DFT results

Formula & Space group & Theory & Shear modulus G [GPa] & E [GPa] \\
\hline
NiTi11O24 & P2 & r2SCAN+U & 101 & 264 \\